r2SCAN+rVV10 run on tetragonal Mo3B2(201) on a cubic MgO(100) substrate finished: shortest nearest-neighbour distance across the interface = 2.37 Å, dipole-induced potential shift at the interface = 1.75 eV
r2SCAN+rVV10 with HSE06 band edges run on orthorhombic CaSnO3(010) covered by cubic HgF2(110), fit 4 finished: valence band offset E_v(film) − E_v(substrate) = -0.847 eV, conduction band offset E_c(film) − E_c(substrate) = -2.57 eV
r2SCAN+rVV10 with HSE06 band edges run on cubic SrTiO3(100) covered by tetragonal W2B(001) (remark: this method failed a lab check: a barrier's change between two metals on one substrate) finished: E_c − E_F at the interface = 0.823 eV, E_F − E_v at the interface = 2.51 eV
r2SCAN+rVV10 with HSE06 band edges run on Fm-3m BaS(100) on Pa-3 RuTe2(100) finished: valence band offset E_v(film) − E_v(substrate) = -0.0397 eV, conduction band offset E_c(film) − E_c(substrate) = 2.32 eV
a dielectric-dependent hybrid + SOC run on β-Al0.25In0.25Ga1.5O3/β-Al0.75Ga1.25O3 on β-Ga2O3(010) (remark: this method failed a lab check: barrier for holes) finished: valence band offset E_v(first layer) − E_v(second layer) = 0.00791 eV
DFT (r2SCAN) run on Cr7Zn2Se3S6 (P-31m), (2-1-12) slab finished: electron work function = 4.16 eV
r2SCAN+rVV10 with HSE06 band edges run on hexagonal CdS(0001)A covered by orthorhombic TiGe2(001) (remark: this method failed a lab check: a barrier's change between two metals on one substrate) finished: E_c − E_F at the interface = 0.194 eV, E_F − E_v at the interface = 2.00 eV
r2SCAN+rVV10 run on orthorhombic Ag3Sn(100) on a rhombohedral InF3(01-12) substrate finished: shortest nearest-neighbour distance across the interface = 2.39 Å, dipole-induced potential shift at the interface = -2.53 eV
r2SCAN+rVV10 with HSE06 band edges run on Au(111)–single-layer MoSe2 interface (remark: this method failed a lab check: a barrier's change between two contacts, against spectra) finished: E_c − E_F at the interface = 0.737 eV, E_F − E_v at the interface = 1.07 eV
r2SCAN+rVV10 run on Ba(110) on top of rock salt-structured TiC(001) finished: work of separation = 1.46 J m-2, work of adhesion (lesser of the work of separation and twice the metal surface energy) = 0.798 J m-2, angle of contact = 0 degrees, interface spacing = 2.66 Å
HSE06 + SOC run on GaAsSb (Sb fraction 0.4375)/In0.5Al0.4375Ga0.0625P heterostructure, strained to Al0.0625Ga0.9375As (001) finished: conduction band offset E_c(second layer) − E_c(first layer) = -1.39e-06 eV, valence band offset E_v(first layer) − E_v(second layer) = 1.33 eV, calculated band gap of the first layer = 0.868 eV, calculated band gap of the second layer = 2.20 eV
r2SCAN+rVV10 run on Fm-3m LaBi(100) on Fm-3m CdF2(111) (remark: this method failed a lab check: work of separation) finished: work of separation = 0.973 J m-2